Calculated properties

Sr2TiTaO6 (space group I4/m) by GGA-PBE (remark: doubtful) -> formation energy -3.11 eV per atom
Ga$_{2}$LiPt (space group #225) by MACE-MPA-0 (machine-learned potential) -> formation energy -0.63 eV per atom
Cd2SSe (space group R-3m) by GGA-PBEsol -> formation energy -0.50 eV per atom
ordered Ba$_{0.5}$Sr$_{0.5}$Hf$_{0.5}$Ti$_{0.5}$O$_{3}$ (space group #25) by GGA-PBE -> formation energy -3.19 eV per atom
K2Te3 (space group Pnma) by DFT-LDA -> formation energy -0.73 eV per atom
CeCuZn (space group #44) by PBE+D3(BJ) (remark: doubtful: it includes the strain energy of another functional's geometry) -> formation energy -0.16 eV per atom
HfMoN2 (space group P-3m1) by r²SCAN -> formation energy -1.01 eV per atom
O$_{4}$TiV (space group #119) by revTPSS (remark: doubtful: it includes the strain energy of another functional's geometry) -> formation energy -2.60 eV per atom
Na3H6VO7 (space group R3) by GGA-PBE -> formation energy -1.58 eV per atom
ordered HfW$_{0.5}$Mo$_{0.5}$Si$_{4}$ (space group #35) by SCAN -> formation energy -0.29 eV per atom
NbTaB2 (space group P4/mmm) by SCAN (remark: doubtful: it includes the strain energy of another functional's geometry) -> formation energy -0.64 eV per atom
CCrNTi (space group #160) by GGA-PBEsol -> formation energy -0.86 eV per atom
GaPTa (space group #189) by GGA-PBEsol -> formation energy -0.26 eV per atom
Au$_{2}$O$_{4}$SnZn (space group #164) by GGA-PBEsol -> formation energy -0.72 eV per atom
ordered Sn$_{0.5}$Si$_{0.5}$C (space group #156), ordered, space group P3m1, 38% unlike pairs by PBE+D3 (remark: doubtful: it includes the strain energy of another functional's geometry) -> formation energy 0.40 eV per atom
ordered SnSe$_{0.5}$Te$_{1.5}$ (space group #156) by optB88-vdW -> formation energy -0.06 eV per atom